crystal  case  theory  remark  result
TiN(111) + 1 ML O (next-layer N sites) + 1/3 ML H (on O)  reaction O-H* + HfCpCl3 → O-HfCl3* + CpH (HfCpCl3 = trichloro(cyclopentadienyl)hafnium), 0.93 nm² supercell, gas pressure 10 Pa  transition-state theory on rev-vdW-DF2//r2SCAN+rVV10  this method missed its lab check on sticking probabilities; with estimated vibrations  log10[k(250 °C)/s⁻¹] for the adsorbed precursor state reacting 4.0
clean Cu(111)  reaction [C2H3O2]* + HfI4 → I* + [C2H3O2]HfI3* at a full inhibitor layer of acetic acid (bound by AcOH → C2H3O2* + ½ H2; 6.7 per nm²), less one molecule per cell,, slab cell with a surface area of 1.48 nm²  rev-vdW-DF2//r2SCAN+rVV10  not checked against measurements; the top may be a constrained point on the way into the layer  transition-state level, with the zero of energy at the separated reactants 0.24 eV
the gas-phase reaction AlMe2Ph → AlMe2 + Ph  -  CCSD(T)//PBE0-D3(BJ)  not checked against measurements  BDE_298 394.1 kJ mol⁻¹
β-Si3N4(0001) surface with 6.0 OH groups and 6.0 NH groups per nm²  etch step (*N)2(*NH)SiF + HF(g) + H2O(g) → (*N)2SiF2···*NH2 + H2O(g) (HF adding across the Si-N back bond (to *NH), with H2O as the proton's relay), 1.50 nm² slab model  HSE06-D3(BJ)//r2SCAN+rVV10  r2SCAN+rVV10 missed its lab check on barriers; a higher saddle may lie on the way; a lower path may exist; the surface is metastable, as it has a lower form  ΔE‡ relative to the adsorbed reactants 1.82 eV; transition-state energy minus the sum of the isolated reactant energies 0.71 eV; ΔE‡_rev (adsorbed products → TS) 0.78 eV